With HISS, we obtain for an O3≡Ge• dangling bond near the GeO₂/Ge(001) interface (3.7 Å into the amorphous GeO2 from interface 2, total charge 0, reaction: Ge-H + NH3 → Ge-NH2 + H2) (remark: one path at one site in one model; the bonds that change differ from those named; the products have a lower arrangement; not checked against measurements) a final-state energy minus the summed energies of the separate neutral passivated site and gas-phase NH₃ molecule of 0.58 eV.